Experiment gives AlLiK2F6 (phase not stated) a refractive index of 1.39 (at 589 nm, least principal value).
Task: estimate the an independent-particle absorption spectrum (r²SCAN, shifted to HSE06's gap) result for cubic AlLiK2F6 in Fm-3m (gap: HSE06, wavelength: 150, thickness: 500).
Answer: calculated optical absorption edge minus bandgap 0.41 eV, optical constant n at 150 nm 1.51 and Δn at 150 nm 0.000

Q: What does an independent-particle absorption spectrum (r²SCAN+rVV10, shifted to HSE06's gap) give for orthorhombic Ti2Cu2Rb3Cl13 in Pmm2 (gap: HSE06, wavelength: 589, thickness: 500)?
A: The calculated optical absorption edge minus bandgap is 0.18 eV, the spread of the absorption onset energy E_onset between polarisations is 0.27 eV, the α at λ = 589 nm is 16.21 per μm, the photovoltaic efficiency limit for an absorber thickness of 500 nm is 30.2 %, the optical constant n at 589 nm is 2.13 and the Δn at 589 nm is 0.091.

Task: estimate the r²SCAN+U result for LiMnVO4 in Cmcm (gap: own, wavelength: 589, thickness: 500).
Answer: calculated optical absorption edge minus bandgap 0.10 eV, spread of the absorption onset energy E_onset between polarisations 0.03 eV, α at λ = 589 nm 0.00 per μm, photovoltaic efficiency limit for an absorber thickness of 500 nm 9.5 %, optical constant n at 589 nm 2.42 and Δn at 589 nm 0.173

Task: estimate the an independent-particle absorption spectrum (r²SCAN+rVV10, shifted to G0W0's gap) result for trigonal InLiP2Se6 in P-31c (gap: G0W0, wavelength: 475, thickness: 500).
Answer: calculated optical absorption edge minus bandgap 0.65 eV, optical constant n at 475 nm 3.02 and Δn at 475 nm 0.499